First-principles data

transition-state theory on r2SCAN+rVV10 (no better than guessing on published processes) gives the initial uptake of bis(acetylacetonato)dicarbonylruthenium after the inhibitor aniline (100 Pa; a layer with a one-molecule gap in each cell wherever it stays) on bare Ru(0001) against SiOCH (modelled by methylated amorphous SiO2 with 2.8 Si-CH3 and 1.4 OH per nm²) (10 Pa precursor partial pressure) (remark: this method missed its lab check on sticking probabilities; first steps on ideal surfaces, not a film's selectivity; one patch of a glass that a learned potential made; the slab may have a lower form; this approach missed its lab check on selectivity; uptake on Ru(0001) may be too high; uptake on SiOCH is rough) a base-10 logarithm of the uptake rate on Ru(0001) relative to SiOCH at 250 °C of 10.6 and a base-10 logarithm of the uptake rate on Ru(0001) relative to SiOCH at 350 °C of 10.0.